DFT results

Calculations on NaZn3GaSe5 (P2_12_12_1) with r²SCAN yield a density of 4.94 g cm⁻³, an energy above the convex hull of competing phases of 39 meV atom⁻¹ and a cohesive energy per atom of 2.97 eV/atom.
With r²SCAN, we obtain for CaNi (Cmcm) a density of 3.76 g cm⁻³, an energy above the convex hull of competing phases of 47 meV atom⁻¹, a cohesive energy per atom of 3.43 eV/atom and a N(E_F) of 0.50 per eV per atom.